First-principles data

LAK on r²SCAN geometries predicts that an H on metal at an O vacancy holding one H (charge -1; with two electrons trapped on metals) in InGaZnO4 in a low-density amorphous state at 5.53 g/cm³ (remark: such values missed their lab check, which had only other elements; a learned potential made the glass; some sites may ionize in a larger cell; some sites aren't minima in HSE06; some sites include a lasting rearrangement of the glass; most sites are probably less stable than at charge +1) has a site-averaged ²H NMR quadrupolar coupling magnitude C_Q (24 sites) of 0.068 MHz, a ²H C_Q magnitude (min. of 24 sites) of 0.024 MHz, a ²H nuclear quadrupole coupling constant C_Q (absolute value, maximum over 24 sites) of 0.093 MHz, a 1σ width of the distribution of ²H quadrupolar coupling (C_Q) magnitudes over 24 sites of 0.016 MHz, a size of the quadrupole coupling C_Q of ²H (mean over the 5 sites where it's bonded to 1 Ga) of 0.076 MHz and a size of the quadrupole coupling C_Q of ²H (mean over the 6 sites where it's bonded to 1 Ga and 1 Zn) of 0.075 MHz. LAK on r²SCAN geometries gives an H on metal at an O vacancy holding one H (charge +1) in amorphous In-Zn mixed oxide with a molar In-to-Zn ratio of 1:3 (remark: such values missed their lab check, which had only other elements; a learned potential made the glass; some sites aren't minima in HSE06; some sites include a lasting rearrangement of the glass) a site-averaged ²H NMR quadrupolar coupling magnitude C_Q (12 sites) of 0.057 MHz, a ²H C_Q magnitude (min. of 12 sites) of 0.036 MHz, a ²H nuclear quadrupole coupling constant C_Q (absolute value, maximum over 12 sites) of 0.092 MHz, a 1σ width of the distribution of ²H quadrupolar coupling (C_Q) magnitudes over 12 sites of 0.016 MHz, a size of the quadrupole coupling C_Q of ²H (mean over the 6 sites where it's bonded to 1 In and 1 Zn) of 0.060 MHz and a size of the quadrupole coupling C_Q of ²H (mean over the 6 sites where it's bonded to 2 Zn) of 0.054 MHz. r²SCAN gives an H on metal at interstitial H (charge -1) in amorphous 2:1:3 indium-gallium-zinc oxide (remark: such values missed their lab check, which had only other elements; a learned potential made the glass; some sites aren't minima in HSE06; some sites include a lasting rearrangement of the glass; most sites probably have a lower form) a site-averaged ²H NMR quadrupolar coupling magnitude C_Q (8 sites) of 0.065 MHz, a ²H C_Q magnitude (min. of 8 sites) of 0.043 MHz, a ²H nuclear quadrupole coupling constant C_Q (absolute value, maximum over 8 sites) of 0.091 MHz and a 1σ width of the distribution of ²H quadrupolar coupling (C_Q) magnitudes over 8 sites of 0.017 MHz. r²SCAN gives a hydroxyl's H at interstitial H (charge +1) in amorphous In-Zn mixed oxide with a molar In-to-Zn ratio of 1:5 (remark: such values missed their lab check, which had only other elements; a learned potential made the glass; most sites include a lasting rearrangement of the glass) a site-averaged ²H NMR quadrupolar coupling magnitude C_Q (8 sites) of 0.259 MHz, a ²H C_Q magnitude (min. of 8 sites) of 0.143 MHz, a ²H nuclear quadrupole coupling constant C_Q (absolute value, maximum over 8 sites) of 0.301 MHz and a 1σ width of the distribution of ²H quadrupolar coupling (C_Q) magnitudes over 8 sites of 0.054 MHz. LAK on r²SCAN geometries predicts that an H on metal at an O vacancy holding two H (charge 0) in amorphous In-Ga mixed oxide with a molar In-to-Ga ratio of 1:2 (remark: such values missed their lab check, which had only other elements; a learned potential made the glass; some sites include a lasting rearrangement of the glass) has a site-averaged ²H NMR quadrupolar coupling magnitude C_Q (4 sites) of 0.072 MHz, a ²H C_Q magnitude (min. of 4 sites) of 0.029 MHz, a ²H nuclear quadrupole coupling constant C_Q (absolute value, maximum over 4 sites) of 0.101 MHz and a 1σ width of the distribution of ²H quadrupolar coupling (C_Q) magnitudes over 4 sites of 0.031 MHz. HSE06 on r²SCAN geometries predicts that an H on metal at interstitial H (charge -1) in amorphous Ga-Zn mixed oxide with a molar Ga-to-Zn ratio of 2:1 (remark: such values missed their lab check, which had only other elements; a learned potential made the glass; most sites include a lasting rearrangement of the glass; most sites probably have a lower form) has a site-averaged ²H NMR quadrupolar coupling magnitude C_Q (6 sites) of 0.069 MHz, a ²H C_Q magnitude (min. of 6 sites) of 0.049 MHz, a ²H nuclear quadrupole coupling constant C_Q (absolute value, maximum over 6 sites) of 0.088 MHz and a 1σ width of the distribution of ²H quadrupolar coupling (C_Q) magnitudes over 6 sites of 0.016 MHz. r²SCAN predicts that a hydroxyl's H at interstitial H (charge -1; with two electrons trapped on metals) in amorphous 1:2:1 indium-gallium-zinc oxide (remark: such values missed their lab check, which had only other elements; a learned potential made the glass; some sites may ionize in a larger cell; most sites include a lasting rearrangement of the glass; most sites are probably less stable than at charge +1) has a site-averaged ²H NMR quadrupolar coupling magnitude C_Q (16 sites) of 0.241 MHz, a ²H C_Q magnitude (min. of 16 sites) of 0.172 MHz, a ²H nuclear quadrupole coupling constant C_Q (absolute value, maximum over 16 sites) of 0.302 MHz, a 1σ width of the distribution of ²H quadrupolar coupling (C_Q) magnitudes over 16 sites of 0.051 MHz, a mean magnitude of the ²H quadrupolar coupling constant C_Q over the 3 sites whose O is bonded to 1 Ga and 1 Zn of 0.249 MHz and a mean magnitude of the ²H quadrupolar coupling constant C_Q over the 5 sites whose O is bonded to 1 In and 1 Ga of 0.219 MHz. LAK on r²SCAN geometries predicts that a hydroxyl's H at interstitial H (charge +1) in amorphous In-Ga-Zn oxide (In:Ga:Zn = 2:1:2) (remark: such values missed their lab check, which had only other elements; a learned potential made the glass; some sites aren't minima in HSE06; some sites include a lasting rearrangement of the glass) has a site-averaged ²H NMR quadrupolar coupling magnitude C_Q (14 sites) of 0.228 MHz, a ²H C_Q magnitude (min. of 14 sites) of 0.144 MHz, a ²H nuclear quadrupole coupling constant C_Q (absolute value, maximum over 14 sites) of 0.299 MHz, a 1σ width of the distribution of ²H quadrupolar coupling (C_Q) magnitudes over 14 sites of 0.041 MHz, a mean magnitude of the ²H quadrupolar coupling constant C_Q over the 3 sites whose O is bonded to 2 In and 1 Zn of 0.203 MHz and a mean magnitude of the ²H quadrupolar coupling constant C_Q over the 3 sites whose O is bonded to 1 In and 1 Zn of 0.230 MHz. HSE06 on r²SCAN geometries predicts that a hydroxyl's H at interstitial H (charge +1) in amorphous In-Ga-Zn oxide (In:Ga:Zn = 3:1:1) (remark: such values missed their lab check, which had only other elements; a learned potential made the glass; some sites include a lasting rearrangement of the glass) has a site-averaged ²H NMR quadrupolar coupling magnitude C_Q (16 sites) of 0.253 MHz, a ²H C_Q magnitude (min. of 16 sites) of 0.178 MHz, a ²H nuclear quadrupole coupling constant C_Q (absolute value, maximum over 16 sites) of 0.302 MHz and a 1σ width of the distribution of ²H quadrupolar coupling (C_Q) magnitudes over 16 sites of 0.038 MHz. LAK on r²SCAN geometries predicts that an H on metal at an O vacancy holding two H (charge +2) in amorphous 2:1:1 indium-gallium-zinc oxide (remark: such values missed their lab check, which had only other elements; a learned potential made the glass; some sites include a lasting rearrangement of the glass) has a site-averaged ²H NMR quadrupolar coupling magnitude C_Q (7 sites) of 0.053 MHz, a ²H C_Q magnitude (min. of 7 sites) of 0.027 MHz, a ²H nuclear quadrupole coupling constant C_Q (absolute value, maximum over 7 sites) of 0.086 MHz and a 1σ width of the distribution of ²H quadrupolar coupling (C_Q) magnitudes over 7 sites of 0.025 MHz. HSE06 on r²SCAN geometries gives a hydroxyl's H at an O vacancy holding two H (charge +2) in amorphous In-Ga mixed oxide with a molar In-to-Ga ratio of 1:1 (remark: such values missed their lab check, which had only other elements; a learned potential made the glass; some sites aren't minima in HSE06) a site-averaged ²H NMR quadrupolar coupling magnitude C_Q (4 sites) of 0.244 MHz, a ²H C_Q magnitude (min. of 4 sites) of 0.191 MHz, a ²H nuclear quadrupole coupling constant C_Q (absolute value, maximum over 4 sites) of 0.284 MHz and a 1σ width of the distribution of ²H quadrupolar coupling (C_Q) magnitudes over 4 sites of 0.039 MHz. HSE06 on r²SCAN geometries predicts that an H on metal at interstitial H (charge -1) in amorphous In-Ga oxide (In:Ga = 1:5) (remark: such values missed their lab check, which had only other elements; a learned potential made the glass; some sites include a lasting rearrangement of the glass; most sites probably have a lower form) has a site-averaged ²H NMR quadrupolar coupling magnitude C_Q (8 sites) of 0.063 MHz, a ²H C_Q magnitude (min. of 8 sites) of 0.042 MHz, a ²H nuclear quadrupole coupling constant C_Q (absolute value, maximum over 8 sites) of 0.085 MHz and a 1σ width of the distribution of ²H quadrupolar coupling (C_Q) magnitudes over 8 sites of 0.016 MHz.